{"compound": "TiIn2Sn", "space_group": "Cmce", "method": "r²SCAN", "largest local moment [μB]": 0.64, "magnetization [T]": 0.00, "absolute DOS spin polarization at EF [%]": 0.00, "magnetic energy difference ΔE = E_other − EFM (lowest-energy other order) [meV per magnetic atom]": -13}
{"compound": "Zn4InP5", "space_group": "P21/m", "method": "r2SCAN+rVV10", "net spin moment [μ_B/atom]": 0.00}